DFT results

Within r2SCAN, a Zn atom (bonded to 4 O at 1.92 to 2.04 Å) (the 2nd highest in coupling of 3 such) in amorphous In-Ga-Zn oxide (In:Ga:Zn = 5:1:3) (defect-free, quenched sample 5) (remark: such values missed their lab check; a learned potential made the glass) is found to have a quadrupole coupling C_Q of ⁶⁷Zn of 18.6 MHz and a field-gradient asymmetry η of 0.22.